Calculations on monoclinic Ge₂H₈N₂ [P2₁/c, monoclinic] (under 2 GPa pressure) with HSE06+D3 (remark: doubtful: two programs disagree under rVV10) yield a hole mass (harmonic mean over directions) of 2.402 m_e.
Calculations on face-centered cubic Ar (under 4 GPa pressure) with r²SCAN+D3(BJ) (remark: doubtful) yield a hole mass (harmonic mean over directions) of 1.578 m_e.
Calculations on ZnSiO3 [R32] (-1.5% biaxial strain in the (0001) plane) with DFT (PBEsol) (remark: doubtful) yield a hole mass (harmonic mean over directions) of 1.261 m_e.
Experiment gives CuGaSe2 (I-42d) a hole mass of 1.2 m_e. Calculations on orthorhombic CuGaSe₂ [Ibam, orthorhombic] with r²SCAN+D3(BJ) yield a hole mass (harmonic mean over directions) of 0.445 m_e.
With DFT-LDA, we obtain for rhombohedral ZrTeFI [R3m, rhombohedral] a hole mass (harmonic mean over directions) of 0.774 m_e.
With TM, we obtain for LuGeNO2 [Imma] a hole mass (harmonic mean over directions) of 0.699 m_e.
With rVV10, we obtain for α-CF₄ [C2/c, monoclinic] (under 0.5 GPa pressure) (remark: doubtful: two programs disagree under rVV10) a hole mass (harmonic mean over directions) of 7.150 m_e.
With AM05, we obtain for orthorhombic RbPbIBr₂ [Cmc2₁, orthorhombic] (remark: doubtful) a hole mass (harmonic mean over directions) of 0.827 m_e.
With rev-vdW-DF2, we obtain for HBr phase III (+1.2% (001) biaxial strain) a hole mass (harmonic mean over directions) of 1.221 m_e, an energy relative to the unstrained cell of 0.084 meV/atom and a mean in-plane stress, positive in tension of 0.113 GPa.
Calculations on InGa6N7 [R3m] (-1% uniaxial strain along [1-100]) with DFT (PBEsol) yield a hole mass (harmonic mean over directions) of 0.516 m_e, an energy relative to the unstrained cell of 0.975 meV/atom and a uniaxial stress, positive in tension of -2.489 GPa.
With vdW-DF2, we obtain for pseudobrookite-type Al₂TiO₅ (+2% [001] uniaxial strain, lateral dimensions fixed) a hole mass (harmonic mean over directions) of 1.116 m_e.
With DFT-LDA, we obtain for rhombohedral CsLaS₂ [R3̄m, rhombohedral] (+1.6% (112̄0) biaxial strain) a hole mass (harmonic mean over directions) of 0.802 m_e.